Calculated properties

At the HISS level, the (11-20) surface of Cd2Zn2S3Se in R3m (6.0 Å film) shows a CBM depth below vacuum of 3.50 eV. According to r²SCAN+rVV10, the (100) surface plane of Ti4CoCu3 intermetallic in No. 107 (4.3 Å thick film) has a DOS within ~0.2 eV of EF of 0.904 states/eV per atom.